With DFT (PBEsol), we obtain for Zn3MgNa2Rb2As4 [Fmm2] a lowest ω_opt(Γ) (< 0 if imaginary) of 67.58 cm^-1.
Calculations on In2Sb2S3Se3 [R3m] with TASK yield a theoretical direct gap Eg,dir of 1.602 eV.